Simulation summary

We ran B2GP-PLYP-D3(BJ)//ωB97X-D3(BJ) on the reaction Ta(SH)3(g) + e⁻ → Ta(SH)2⁺(g, rearranged) + SH(g) + 2e⁻ (remark: not checked against measurements; a ground state's spin is unsure; the neutral has a lower form) and found that its thermochemical threshold energy at 0 K is 9.85 eV.
We ran harmonic transition-state theory on optB88-vdW//rev-vdW-DF2 on the reaction Ti(N(CH3)2)2(NH)Cl2* → Ti(N(CH3)2)2(HCl)NCl* on N/Ti-terminated TiN(100) (remark: the same calculation in rev-vdW-DF2 missed its lab check on barriers) and found that its log10 of the forward rate constant in s⁻¹ (200 °C) is -5.3, its log10 of the forward rate constant in s⁻¹ (300 °C) is -2.0, its log10 of the forward rate constant in s⁻¹ (400 °C) is 0.4 and its log10 of the backward rate constant in s⁻¹ (300 °C) is 12.0.